Computed values

hexagonal VFeSb (11-20) (space group P6₃/mmc), 6.5 Å thick film / PBEsol (remark: doubtful) / mean NN distance: 2.568 Å / vertical distance between the film's topmost and bottommost nuclei: 5.004 Å / smallest interatomic separation: 2.522 Å
IrCo, slab cut parallel to the (010) plane, ~8 Å thick ({0001} of the parent hexagonal lattice), outermost Co replaced by Ni / PBEsol / mean NN distance: 2.534 Å / thickness d from the bottommost to the topmost atom: 6.231 Å / nearest-neighbour separation between a substitutional atom and the host film: 2.540 Å
tetragonal SmNi₂Ge₂ (100) (space group I4/mmm), 4.1 Å thick film / PBEsol / mean NN distance: 2.392 Å / vertical distance between the film's topmost and bottommost nuclei: 2.540 Å / smallest interatomic separation: 2.307 Å
trigonal BaV₂F₆ (11-20) (space group P-31m), 11.0 Å thick film / HSE06 (remark: not the ground state) / mean NN distance: 2.108 Å / vertical distance between the film's topmost and bottommost nuclei: 10.04 Å / smallest interatomic separation: 1.993 Å
V2Pd2C (space group R-3m), (10-11) surface, 7.3 Å film / r2SCAN / mean NN distance: 2.239 Å / vertical distance between the film's topmost and bottommost nuclei: 6.269 Å / smallest interatomic separation: 1.963 Å
NiFe2Se4 (space group C2/m), (001) surface, 5.2 Å film / PBEsol / mean NN distance: 2.205 Å / vertical distance between the film's topmost and bottommost nuclei: 4.258 Å / smallest interatomic separation: 2.169 Å
orthorhombic Ga₄S₄TeSe (space group Imm2) / HSE06 (remark: doubtful: two programs disagree under PBEsol) / mean NN distance: 2.326 Å
tetragonal ordered Mg₀.₅Zn₀.₅Se (110) (space group I-42d), 4.1 Å thick film / HSE06 / mean NN distance: 2.411 Å / vertical distance between the film's topmost and bottommost nuclei: 2.537 Å / smallest interatomic separation: 2.382 Å
monoclinic CaZnAs (010) (space group C2/m), 6.3 Å thick film / HSE06 / mean NN distance: 2.623 Å / vertical distance between the film's topmost and bottommost nuclei: 4.459 Å / smallest interatomic separation: 2.434 Å
tetragonal NbMo₈ (110) (space group I4/mmm), 13.3 Å thick film / r2SCAN / mean NN distance: 2.684 Å / vertical distance between the film's topmost and bottommost nuclei: 11.08 Å / smallest interatomic separation: 2.656 Å
monoclinic Mo₂AsS₂ (010) (space group P2₁/m), 6.3 Å thick film / r2SCAN / mean NN distance: 2.333 Å / vertical distance between the film's topmost and bottommost nuclei: 5.491 Å / smallest interatomic separation: 2.228 Å
Mg4Ir2GeSi (space group P-6m2), (11-20) surface, 8.4 Å film / r2SCAN / mean NN distance: 2.566 Å / vertical distance between the film's topmost and bottommost nuclei: 6.665 Å / smallest interatomic separation: 2.280 Å
tetragonal iron disilicide (110), 11.4 Å thick film / r2SCAN / mean NN distance: 2.282 Å / vertical distance between the film's topmost and bottommost nuclei: 9.748 Å / smallest interatomic separation: 2.234 Å
Hf2WTiC4 (space group R3m), (11-20) surface, 6.3 Å film / r2SCAN / mean NN distance: 2.076 Å / vertical distance between the film's topmost and bottommost nuclei: 4.803 Å / smallest interatomic separation: 1.986 Å
tetragonal Hf₄MoPd₃ (110) (space group P4/mmm), 6.9 Å thick film / r2SCAN / mean NN distance: 2.763 Å / vertical distance between the film's topmost and bottommost nuclei: 4.632 Å / smallest interatomic separation: 2.676 Å
rhombohedral Cd₂HgZn₂Se₅ (11-20) (space group R3m), 4.2 Å thick film / HSE06 / mean NN distance: 2.483 Å / vertical distance between the film's topmost and bottommost nuclei: 2.739 Å / smallest interatomic separation: 2.383 Å
cubic Al₅Se₈ (001) (space group F-43m), 15.6 Å thick film / r2SCAN / mean NN distance: 2.451 Å / vertical distance between the film's topmost and bottommost nuclei: 13.62 Å / smallest interatomic separation: 2.361 Å
orthorhombic VCoGe (100) (space group Pnma), 8.9 Å thick film / r2SCAN / mean NN distance: 2.310 Å / vertical distance between the film's topmost and bottommost nuclei: 7.363 Å / smallest interatomic separation: 2.251 Å
trigonal Zr₃C₂N (10-10) (space group P-3m1), 5.7 Å thick film / r2SCAN / mean NN distance: 2.101 Å / vertical distance between the film's topmost and bottommost nuclei: 4.315 Å / smallest interatomic separation: 2.068 Å
tetragonal Ta₃Mo₄ (001) (space group I4/mmm), 11.2 Å thick film / r2SCAN / mean NN distance: 2.736 Å / vertical distance between the film's topmost and bottommost nuclei: 9.436 Å / smallest interatomic separation: 2.699 Å
monoclinic Fe₂PtNi₄ (010) (space group Cm), 6.4 Å thick film / r2SCAN / mean NN distance: 2.409 Å / vertical distance between the film's topmost and bottommost nuclei: 5.239 Å / smallest interatomic separation: 2.326 Å
hexagonal ScNbC₂ (11-20) (space group P6₃/mmc), 4.8 Å thick film / r2SCAN / mean NN distance: 1.950 Å / vertical distance between the film's topmost and bottommost nuclei: 3.443 Å / smallest interatomic separation: 1.550 Å
tetragonal Sr₂RuCuO₆ (100) (space group I4/m), 5.2 Å thick film / PBEsol / mean NN distance: 1.899 Å / vertical distance between the film's topmost and bottommost nuclei: 5.708 Å / smallest interatomic separation: 1.717 Å
monoclinic InGa₃Al₂As₆ (100) (space group C2), 12.1 Å thick film / HSE06 / mean NN distance: 2.458 Å / vertical distance between the film's topmost and bottommost nuclei: 10.92 Å / smallest interatomic separation: 2.425 Å
orthorhombic ordered GaP₀.₆As₀.₄ (100) (space group Imm2), 3.9 Å thick film / HSE06 / mean NN distance: 2.317 Å / vertical distance between the film's topmost and bottommost nuclei: 2.594 Å / smallest interatomic separation: 2.286 Å
cubic MnRh₂Ga (110) (space group Fm-3m), 8.4 Å thick film / r2SCAN / mean NN distance: 2.567 Å / vertical distance between the film's topmost and bottommost nuclei: 6.545 Å / smallest interatomic separation: 2.522 Å
orthorhombic FrGaP (100) (space group Immm), 5.8 Å thick film / r2SCAN / mean NN distance: 2.695 Å / vertical distance between the film's topmost and bottommost nuclei: 4.856 Å / smallest interatomic separation: 2.168 Å
tetragonal ordered Hf₀.₅Zr₀.₅Ga (100) (space group I-4m2), 9.6 Å thick film / r2SCAN / mean NN distance: 2.632 Å / vertical distance between the film's topmost and bottommost nuclei: 8.053 Å / smallest interatomic separation: 2.487 Å
CaMgAuAl (space group C2/m), (110) surface, 8.1 Å film / r2SCAN / mean NN distance: 2.687 Å / vertical distance between the film's topmost and bottommost nuclei: 6.771 Å / smallest interatomic separation: 2.497 Å
tetragonal Hf₅NbRu₄ (101) (space group P4/mmm), 12.6 Å thick film / r2SCAN / mean NN distance: 2.718 Å / vertical distance between the film's topmost and bottommost nuclei: 11.95 Å / smallest interatomic separation: 2.560 Å
tetragonal MoNi₂Cu (110) (space group P4/mmm), 7.3 Å thick film / r2SCAN / mean NN distance: 2.459 Å / vertical distance between the film's topmost and bottommost nuclei: 5.456 Å / smallest interatomic separation: 2.426 Å
LaPdZnGa2 (space group I-4m2), (100) surface, 8.7 Å film / r2SCAN / mean NN distance: 2.593 Å / vertical distance between the film's topmost and bottommost nuclei: 6.961 Å / smallest interatomic separation: 2.475 Å